Calculated properties

0.9 HF per nm² adsorbed on hydroxylated wurtzite ZnO(0001) with 5.6 bridging OH per nm², 1.08 nm^2 surface supercell | r2SCAN+rVV10 (remark: a rebuilt layer, which a real surface needn't reach; from a provisional projection; the polar slab has an unscreened field) | ICOHP_avg,before of retained O–Zn back bonds for surface O that ends up bonded to 1 added H -1.60 eV | ⟨ICOHP⟩ of intact O–Zn backbonds, after modification, surface O with 1 added H -1.77 eV